First-principles data

Q: What does r²SCAN give for W on Ga's site with added H near the interface of amorphous SiO2 on β-Ga2O3(-201) (2.6 Å into the β-Ga2O3 from interface 1) (remark: one site in one model; includes a wider rearrangement of the stack; its depth differs with its charge; not checked against measurements)?
A: The binding energy (positive if bound) relative to interstitial H 5.2 Å into the β-Ga2O3 (Fermi level at the CBM of β-Ga2O3) is 0.69 eV.